compound	symmetry	method	result
WSe2	P-6m2	HSE06	calculated single-layer band gap 2.02 eV
Br1 Cl4 Cu1	C2/c, No. 15	HSE06	calculated single-layer band gap 1.12 eV
As1 Nb2 S10	P21212, No. 18	r²SCAN+rVV10	calculated single-layer band gap 1.45 eV; calculated smallest direct gap of the isolated layer 1.49 eV
Cl4 K1 Nb1 O1	C2, No. 5	r²SCAN+rVV10	calculated single-layer band gap 2.83 eV; calculated smallest direct gap of the isolated layer 2.93 eV
C4H10CuIN2	C2/m	HSE06	calculated single-layer band gap 3.35 eV
S3 Se3 Zr2	Pm, No. 6	HSE06	calculated single-layer band gap 1.34 eV
Bi3 O2 Se3	I4/mmm, No. 139	HSE06	calculated single-layer band gap 1.18 eV
Bi3Te4	R-3m	r²SCAN+rVV10	calculated single-layer band gap 0.00 eV
S4 Sn1 Ti1	P2/m, No. 10	HSE06	calculated single-layer band gap 0.88 eV
CuC3NH4I	P-1, No. 2	HSE06	calculated single-layer band gap 1.85 eV
SiSe2 (silicon diselenide)	Cmc21, No. 36	HSE06	calculated single-layer band gap 2.08 eV
NaUO3Cl	P21/m	HSE06	calculated single-layer band gap 3.87 eV
MoS2 (molybdenum disulfide)	P63/mmc, No. 194	HSE06	calculated single-layer band gap 2.16 eV
Ru2 Se3 Te1	Pm, No. 6	HSE06	calculated single-layer band gap 1.39 eV
Ag1 F6 P1 Se3	C2/m, No. 12	r²SCAN+rVV10	calculated single-layer band gap 1.80 eV; calculated smallest direct gap of the isolated layer 1.83 eV
At1 Cr1 S1	Pmmn, No. 59	HSE06	calculated single-layer band gap 1.08 eV
C12H18Cu4I4N4	P-1, No. 2	HSE06	calculated single-layer band gap 2.50 eV
LiTi2I6	P-1	HSE06	calculated single-layer band gap 1.26 eV
Ga1 Pt1 Sr2	R3m, No. 160	r²SCAN+rVV10	calculated single-layer band gap 0.00 eV
Ge2 Te2 Ti1 Zr1	P4mm, No. 99	r²SCAN+rVV10	calculated single-layer band gap 0.00 eV
MnI2 (manganese(II) iodide)	P-3m1, No. 164	HSE06	calculated single-layer band gap 3.28 eV
As1 Te2	P-3m1, No. 164	r²SCAN+rVV10	calculated single-layer band gap 0.00 eV
Bi2 Ge1 S4	R-3m, No. 166	HSE06	calculated single-layer band gap 1.44 eV
As1 Se1 Te1	C2/m, No. 12	r²SCAN+rVV10	calculated single-layer band gap 1.04 eV; calculated smallest direct gap of the isolated layer 1.25 eV; calculated single-layer band gap including spin-orbit interaction 1.01 eV